Computed values

HISS run on lutetium digermanate (Lu2Ge2O7) in C2/m, neutral O vacancy (V_O) (site 2 of 3), 33-site supercell finished: theoretical widest gap near the Fermi level = 4.987 eV, theoretical gap between filled and empty levels = 4.987 eV
DFT (PBEsol) run on scheelite-type yttrium vanadate, Pd at the vanadium position (Pd_V), 1/8 substitution finished: net spin moment of the cell = 1 μB, largest spin moment on one atom = 0.282 μB
HSE06+D3(BJ) run on InGaSTe in P-6m2, I at the Te position (I_Te), 1/8 substitution (remark: doubtful: it includes the strain energy of another functional's geometry) finished: substitution energy = 0.25 eV
HSE06 hybrid DFT run on Ba3In2As4 in C2/m finished: theoretical band gap = 0.64 eV
r2SCAN meta-GGA run on V2Au3(110) slab in P4/nmm, film 9.3 angstroms in thickness (remark: not the ground state; doubtful: the cells may be in different spin or electronic states, so their differences needn't come from the stated change) finished: density of states within about 0.2 eV of the Fermi level = 0.645 states/eV per atom, spin polarisation near the Fermi level = 17.47 %
PET-OMat-S (machine-learned potential) run on Ge6Si5C3 in Cm, N at the C position (N_C) (next to 4 Ge), 1/6 substitution finished: substitution energy = -0.41 eV
DFT-LDA run on Mg2Ga2S2Se3 in P-3m1 finished: electron effective mass = 0.13 electron masses
r2SCAN meta-GGA run on YbAu4 in C2/m, Li at the Au position (Li_Au), 1/24 substitution finished: lattice constant a = 9.418 Å, lattice constant b = 4.283 Å, lattice constant c = 6.666 Å, mean distance from the doped site to its 12 nearest neighbours = 2.970 Å, change in volume per atom = -0.193 %
SG4 run on Ni3Ag3Au2In16 in I222 finished: density of states within about 0.4 eV of the Fermi level = 0.424 states/eV per atom
LAK run on MgPbSSe in P2/m, neutral antisite Pb on the S sublattice (Pb_S), 32-site supercell finished: net spin moment of the cell = 2 μB, largest spin moment on one atom = 0.874 μB
DFT-LDA run on MgCd2S2Te(11-20) slab in P3m1, film 10.6 angstroms in thickness finished: electron affinity = 4.37 eV
DFT (PBEsol) run on LuBi2O4At in P4/mmm, Pb substituting for Bi, 1 in 8 (remark: doubtful) finished: net spin moment of the cell = 0.333 μB, largest spin moment on one atom = 0.081 μB
PET-OMat-S (machine-learned potential) run on MgAgZn2(100) slab in I-4m2, film 6.1 angstroms in thickness (remark: doubtful: the cell's symmetry or starting geometry may have kept it from a lower structure) finished: surface energy = 0.81 J/m²
r2SCAN meta-GGA run on Ti4C2SSe in P-6m2, (11-20) surface, 6.4 Å film finished: work function = 4.03 eV
r2SCAN meta-GGA run on Ag4CuZn5 in P4/mmm, (101) surface, 11.5 Å film finished: density of states within about 0.2 eV of the Fermi level = 0.248 states/eV per atom
r2SCAN+rVV10 run on Cd3Zn4SSe6 in Cm, Ga at the Zn position (Ga_Zn) (site 3 of 4), 1/12 substitution finished: theoretical widest gap near the Fermi level = 1.220 eV, theoretical gap between filled and empty levels = 0.000 eV